Computed values

AlN₆Sc₅ (Pmmm, no. 47), point defect V(Al)×, pure-element reservoirs, 48-atom supercell
functional: DFT (PBEsol)
E_f: 7.34 eV

AlB₈Ta₃ (P6/mmm, no. 191), point defect V(Al)×, pure-element reservoirs, 48-atom supercell
functional: DFT (PBEsol)
remark: doubtful
E_f: -0.01 eV

As₃Ti₅ (P6₃/mcm, no. 193), point defect V(As)×, supercell of 32 atoms, under titanium-rich conditions
functional: hybrid DFT (HSE06)
remark: doubtful: it includes the strain energy of another functional's geometry
E_f: 1.10 eV

CaCu₉Sc₂ (C2/m, no. 12), point defect Sc(Cu)× (site 3 of 3), pure-element reservoirs, 36-atom supercell
functional: DFT (PBEsol)
E_f: 0.51 eV

CaAlAsO (P63mc), neutral O vacancy, 32-atom cell, from the pure elements
functional: hybrid DFT (HSE06)
remark: doubtful: it includes the strain energy of another functional's geometry
E_f: 5.69 eV

CdK₂O₄Pb (P2/m, no. 10), point defect V(K)× (site 2 of 2), pure-element reservoirs, 32-atom supercell
functional: MS0
remark: doubtful: it includes the strain energy of another functional's geometry
E_f: 3.14 eV

Pd3Au (I4/mmm), neutral Pd vacancy (site 1 of 2), 32-atom cell, Au-rich
functional: DFT (r2SCAN)
E_f: 1.00 eV

Ba₆PdRh (C2/m, no. 12), point defect V(Ba)× (site 1 of 2), pure-element reservoirs, 32-atom supercell
functional: DFT (r2SCAN)
E_f: 1.78 eV

Al₄ScTa (F4̄3m, no. 216), point defect V(Sc)×, pure-element reservoirs, 24-atom supercell
functional: DFT (r2SCAN)
E_f: 3.74 eV

HfN₆Nb₃Ta₂ (P6̄m2, no. 187), point defect Hf(Ta)×, pure-element reservoirs, 48-atom supercell
functional: DFT (r2SCAN)
remark: doubtful
E_f: -1.03 eV

SbSe₃Si, point defect Se(Si)× in a sheet, pure-element reservoirs, 30-atom supercell
functional: r2SCAN+SOC
remark: doubtful: it includes the strain energy of another functional's geometry
E_f: 2.11 eV

Co₂Ni₅Pt₅ (C2/m, no. 12), point defect V(Co)×, pure-element reservoirs, 36-atom supercell
functional: hybrid DFT (HSE06)
remark: doubtful: it includes the strain energy of another functional's geometry
E_f: 0.98 eV